crystal; system; functional; bond distance of the new Si–I bond in the final state [Å]
Si(100)-(2×1), with one H on each dimer atom; etch step I(g) → I (on its neighbour Si and a further Si), with the surface's Si-Si parted (the first reaction of I• near the Si-Si back bond of (*Si)2(*SiH)SiI), 1.18 nm² cell; r2SCAN+rVV10; 3.07